DFT results

When the (0 0 1) surface of open-framework elemental silicon (Si24) (film thickness: 6.4 Å, termination: H) is calculated with PBE, the distance between the slab's top and bottom atomic planes, not counting H is 3.954 Å and the shortest distance between non-H atoms is 2.347 Å.